Computed values

formula	space group	method	enthalpy of formation [eV atom⁻¹]
LaFeN$_2$	P3$_1$21	r2SCAN meta-GGA	-1.01
Cd$_2$SnSe$_4$	I$\bar{4}$	r²SCAN+rVV10	-0.59